Computed values

| formula | space group | case | theory | remark | result |
|---|---|---|---|---|---|
| tetragonal Ba3LaO4 | I4/mmm, tetragonal | - | GGA-PBEsol | without LO-TO splitting | highest optical phonon frequency at Γ 326 1/cm |
| orthorhombic NiPS | Pca21, orthorhombic | (100) face, 10.9 Å film | HSE | - | E_vac − EF 5.39 eV |
| monoclinic HfTiV10 | C2/m, monoclinic | - | AM05 | - | computed Eg 0.00 eV |
| VCrPd14 | P4/mmm | neutral V-on-Pd antisite (site 3 of 5), 32-atom cell | r²SCAN | - | electronic density of states near the Fermi level (within about 0.4 eV) 1.069 states/eV per atom; spin polarisation in the vicinity of the Fermi level 34.72 %; total spin magnetic moment of the cell 9.971 μB; maximum spin magnetic moment on a single atom 3.392 μB |
| tetragonal La6AgGa | I4/mmm, tetragonal | (100) face, 10.6 Å film | r²SCAN | - | surface energy per unit area 0.71 J/m² |
| hexagonal Pd5AgSn3 | P63/mcm, hexagonal | (11-20) face, 7.9 Å film | HSE | doubtful: it includes the strain energy of another functional's geometry | surface energy per unit area 1.19 J/m² |
| monoclinic In3Ga2Al3As8 | Cm, monoclinic | neutral Ga antisite on the In site (Ga_In) (site 3 of 3), 48-atom cell | SCAN+rVV10 | - | computed largest gap near EF 0.489 eV; computed HOMO-LUMO energy gap ΔEHL 0.489 eV |
| orthorhombic WCo3 | Pmmn, orthorhombic | (100) face, 4.0 Å film | HSE | - | electronic density of states near the Fermi level (within about 0.2 eV) 0.432 states/eV per atom; spin polarisation in the vicinity of the Fermi level 21.51 %; maximum spin magnetic moment on a single atom 1.750 μB |
| hexagonal CaAg3Ga2 | P6/mmm, hexagonal | - | DFT-LDA | - | electronic density of states near the Fermi level (within about 0.4 eV) 0.400 states/eV per atom |
| hexagonal MgYAl | P63/mmc, hexagonal | (10-10) face, 4.4 Å film | HSE | - | E_vac − EF 3.13 eV |
| hexagonal Sc4ZnC2Bi | P-6m2, hexagonal | (11-20) face, 8.4 Å film | r2SCAN+rVV10 | - | electronic density of states near the Fermi level (within about 0.2 eV) 0.627 states/eV per atom |
| tetragonal Sc3PdNi2 | P4/mmm, tetragonal | substitutional Fe impurity at the Ni site (Fe_Ni), 1 in 8 | r2SCAN-L | - | electronic density of states near the Fermi level (within about 0.4 eV) 0.674 states/eV per atom |